Calculated properties

crystal	symmetry	system	lab value	theory	remark	result
Ta6FeNi	Pm-3, #200	-	-	GGA-PBE	-	electronic density of states near the Fermi level (within about 0.2 eV) 0.719 states/eV per atom
NiCu5	C2/m, #12	+2% (001) biaxial strain, out-of-plane dimension fixed	-	GGA-PBEsol	-	electronic density of states near the Fermi level (within about 0.2 eV) 0.429 states/eV per atom; ΔE vs. the undeformed cell 8.181 meV atom⁻¹
ordered EuHg0.5Cd0.5	Fm-3m, #225	-	-	GGA-PBE	doubtful	electronic density of states near the Fermi level (within about 0.2 eV) 1.342 states/eV per atom; DOS spin polarization near EF 60.04 %
Ni3Cu3Sn2	Pmm2, #25	-1% axial strain in the [001] direction	-	GGA-PBE	-	electronic density of states near the Fermi level (within about 0.2 eV) 0.508 states/eV per atom
L21 MnCo2Ge	-	-	ordered moment = 3.6 μB (L21, for Mn)	WC	-	electronic density of states near the Fermi level (within about 0.2 eV) 0.319 states/eV per atom; mean carrier speed at the Fermi energy 5.063 10⁵ m/s; DOS spin polarization near EF 98.06 %; highest spin moment of any atom 2.931 μB
VSeTe	P-3m1, #164	-	-	r²SCAN+rVV10	doubtful	electronic density of states near the Fermi level (within about 0.2 eV) 0.131 states/eV per atom; DOS spin polarization near EF -36.61 %
Ba2FeTaO6	P4/mmm	-	-	GGA-PBEsol	-	electronic density of states near the Fermi level (within about 0.2 eV) 0.243 states/eV per atom; DOS spin polarization near EF -50.17 %; highest spin moment of any atom 3.372 μB
W2MoGe2Si4	Cm, #8	-4.5% [010] uniaxial strain, lateral dimensions fixed	-	rev-vdW-DF2	-	electronic density of states near the Fermi level (within about 0.2 eV) 0.182 states/eV per atom